Computed values

When N-covered Ag(111) at a coverage of 3.5 N atoms/nm², starting from the clean surface (0.86 nm² cell) is calculated with r²SCAN+rVV10 (remark: a rebuilt layer, which a real surface needn't reach; from a provisional projection), the mean N-Ag ICOHP (added N bonded to 4 Ag) is -2.40 eV and the mean N-Ag bond order ICOBI (added N bonded to 4 Ag) is 0.37.